First-principles data

| Compound | Case | Functional | Remark | Result |
|---|---|---|---|---|
| substitutional Cu on Al sites at the Σ3 (111)[1-10] STGB in CsCl-structured NiAl | 7.04 at/nm² of solute | r²SCAN + Landauer transport | this method missed its lab check on pure metals' clean boundaries; the solute hardly binds there; the solute's site lies off the boundary plane; may not be converged | excess specific resistance relative to the clean boundary 0.33 fΩ m²; area-normalized resistance 1.03 fΩ m²; mean electron reflectance 52.7 %; Landauer–Büttiker conductance per unit area 0.5116 ×10¹⁵ S/m² |
| F at the (10-11)[1-210] symmetric tilt grain boundary in hcp Ru | dopant on Ru site, 2.53 dopant atoms/nm² | r²SCAN + Landauer transport | this method missed its lab check on pure metals' clean boundaries | excess specific resistance relative to the clean boundary 0.362 fΩ m²; area-normalized resistance 0.646 fΩ m²; mean electron reflectance 51.2 %; Landauer–Büttiker conductance per unit area 0.7929 ×10¹⁵ S/m² |
| Mo-site Ta in the (112)[1-10] symmetric tilt GB of MoSi2 (C11b) | 1.22 at/nm² of solute | r²SCAN + Landauer transport | this method missed its lab check on pure metals' clean boundaries; may not be converged; sensitive to the cell, as the crystal has few channels | excess specific resistance relative to the clean boundary 6.1 fΩ m²; area-normalized resistance 20.9 fΩ m²; mean electron reflectance 73.1 %; Landauer–Büttiker conductance per unit area 0.03492 ×10¹⁵ S/m² |
| bcc Mo Σ3(110) twist GB with Sn solute | dopant on Mo site, 1.19 dopant atoms/nm² | LAK + Landauer transport | the same calculation in r2SCAN missed its lab check on pure metals' clean boundaries; may not be converged | excess specific resistance relative to the clean boundary 0.187 fΩ m²; area-normalized resistance 0.979 fΩ m²; mean electron reflectance 52.1 %; Landauer–Büttiker conductance per unit area 0.5325 ×10¹⁵ S/m² |
| P at the Σ5 (001) twist grain boundary in fcc Cu | substituting for Cu, 3.13 solute atoms per nm² | LAK + Landauer transport | the same calculation in r2SCAN missed its lab check on pure metals' clean boundaries; the solute changed the boundary's structure; may not be converged | excess specific resistance relative to the clean boundary 0.415 fΩ m²; area-normalized resistance 0.571 fΩ m²; mean electron reflectance 38.6 %; Landauer–Büttiker conductance per unit area 0.6768 ×10¹⁵ S/m² |
| Co substituting for Si at the Σ3 (112)[1-10] symmetric tilt grain boundary in fluorite CoSi2 | 0.96 at/nm² of solute | LDA + Landauer transport | the same calculation in r2SCAN missed its lab check on pure metals' clean boundaries; what a magnetic solute adds depends strongly on the functional; the functionals differ on the solute's moment; may not be converged | excess specific resistance relative to the clean boundary 0.020 fΩ m²; area-normalized resistance 1.60 fΩ m²; mean electron reflectance 56.8 %; Landauer–Büttiker conductance per unit area 0.3542 ×10¹⁵ S/m² |
| S in fcc Rh (at the Σ5 (001) twist GB) | dopant on Rh site, 1.38 dopant atoms/nm² | PBEsol + Landauer transport | the same calculation in r2SCAN missed its lab check on pure metals' clean boundaries; may not be converged | excess specific resistance relative to the clean boundary 0.059 fΩ m²; area-normalized resistance 0.480 fΩ m²; mean electron reflectance 53.2 %; Landauer–Büttiker conductance per unit area 1.108 ×10¹⁵ S/m² |
| interstitial O atom at the asymmetric Σ75 interface joining (3 -4 0) and (2 -11 10) faces of fcc Ir grains, 52.2° misorientation | site no. 68 of 132 in order of increasing energy from a machine-learning potential, 0.9 solutes per nm² | r²SCAN + Landauer transport | this method missed its lab check on pure metals' clean boundaries | excess specific resistance relative to the clean boundary 0.080 fΩ m²; area-normalized resistance 0.667 fΩ m²; mean electron reflection probability for incidence from the (3 -4 0) grain 57.8 %; mean electron reflection probability for incidence from the (2 -11 10) grain 57.1 %; Landauer–Büttiker conductance per unit area 0.8616 ×10¹⁵ S/m² |
| symmetric Σ5 [001] tilt grain boundary on the (210) plane of CsCl-type RuAl containing Si in place of Ru | 2.51 at/nm² of solute | r²SCAN + Landauer transport | this method missed its lab check on pure metals' clean boundaries; the solute changed the boundary's structure; may not be converged | excess specific resistance relative to the clean boundary 0.69 fΩ m²; area-normalized resistance 2.50 fΩ m²; mean electron reflectance 77.0 %; Landauer–Büttiker conductance per unit area 0.3083 ×10¹⁵ S/m² |
| Sn substituting for Ni at the (110) twin boundary in MnP-type NiSi | 2.94 solute atoms per nm² | PBEsol + Landauer transport | the same calculation in r2SCAN missed its lab check on pure metals' clean boundaries; the solute changed the boundary's structure; may not be converged | excess specific resistance relative to the clean boundary 0.44 fΩ m²; area-normalized resistance 1.59 fΩ m²; mean electron reflectance 49.5 %; Landauer–Büttiker conductance per unit area 0.3113 ×10¹⁵ S/m² |
| B interstitial at the (101)[010] symmetric tilt GB of θ-CuAl2 | 1.08 at/nm² of solute | PBEsol + Landauer transport | the same calculation in r2SCAN missed its lab check on pure metals' clean boundaries; a lower structure of the clean boundary exists; may not be converged | excess specific resistance relative to the clean boundary 0.054 fΩ m²; area-normalized resistance 0.691 fΩ m²; mean electron reflectance 41.1 %; Landauer–Büttiker conductance per unit area 0.5952 ×10¹⁵ S/m² |
| interstitial B at the (101) twin boundary of C54-TiSi2 | 1.24 nm⁻² solute, setting a < b < c | r²SCAN + Landauer transport | this method missed its lab check on pure metals' clean boundaries; the solute hardly binds there; the solute's site lies off the boundary plane; may not be converged | excess specific resistance relative to the clean boundary 0.33 fΩ m²; area-normalized resistance 1.31 fΩ m²; mean electron reflectance 45.8 %; Landauer–Büttiker conductance per unit area 0.3489 ×10¹⁵ S/m² |
| interstitial F at the Σ11 (113)[1-10] symmetric tilt grain boundary in L12 Al3Sc | 1.81 at/nm² of solute | LAK + Landauer transport | the same calculation in r2SCAN missed its lab check on pure metals' clean boundaries; may not be converged | excess specific resistance relative to the clean boundary -0.27 fΩ m²; area-normalized resistance 1.51 fΩ m²; mean electron reflectance 46.3 %; Landauer–Büttiker conductance per unit area 0.3067 ×10¹⁵ S/m² |